rhombohedral Al7NdSr6O18 [R-3, No. 148]
functional: r²SCAN
V/N: 13.3 Å^3/atom

SnAs2 [Pnnm]
functional: r²SCAN
V/N: 25.0 Å^3/atom

cubic Pd2Ba2CsSi15 [F-43m, No. 216]
functional: r²SCANh
V/N: 21.4 Å^3/atom

orthorhombic In3MgGeP5 [C2221, No. 20]
functional: HSE
V/N: 24.2 Å^3/atom